Computed values

Within r2SCAN, an O atom (bonded to 2 In and 1 Zn; 2.39 Å from the defect) at interstitial H (charge +1; as a hydroxyl; nearest metals Ga at 2.3 Å, Zn at 2.6 Å, In at 2.6 Å, Zn at 3.1 Å and Zn at 3.4 Å) in InGaZnO4 in a low-density amorphous state at 5.24 g/cm³ (remark: not checked against measurements; a learned potential made the glass; without the cell's charged background, about 0.2 eV higher per unit of positive charge; with the core hole its sign may differ) is found to have an initial-state O 1s binding energy relative to the average for oxygen in the defect-free film of -0.41 eV and an initial-state ΔBE(O 1s) vs. the same atom without the defect of 0.21 eV.